First-principles data

Calculations on the (Pd<sub>Mo</sub> + V<sub>Mo</sub>) complex in molybdenum (Mo) (Im-3m) (in the lowest form on its migration path) with DFT (PBEsol) (remark: this method missed its lab check) yield a lowest eigenvalue of the elastic dipole tensor (positive for lattice expansion) of -14.3 eV, an intermediate principal elastic dipole component (sign convention: positive = expansive) of -11.3 eV and a largest principal value of the elastic dipole tensor (positive for lattice expansion) of -11.3 eV. With transition-state theory on rev-vdW-DF2//r²SCAN+rVV10, we obtain for the reaction O-[C3H9Si]* + WCl5 → O-WCl4* + [C3H9Si]Cl at a full inhibitor layer of (dimethylamino)trimethylsilane (bound by SiMe3(NMe2) + H* → SiC3H9* + C2H7N; 2.8 per nm²), less one molecule per cell, on amorphous SiO<sub>2</sub> film surface with an areal OH density of 4.1/nm² (1.45 nm² cell, gas at 10 Pa) (remark: not checked against measurements; an unconfirmed saddle; one patch of a glass that a learned potential made; the slab has a lower form; with estimated vibrations) a log₁₀ of the net reaction rate per surface site (s⁻¹) at 250 °C, side reactions ignored of -11.6, a log₁₀ of the net reaction rate per surface site (s⁻¹) at 400 °C, side reactions ignored of -9.1 and a log₁₀ of the net reaction rate per surface site (s⁻¹) at 550 °C, side reactions ignored of -7.5.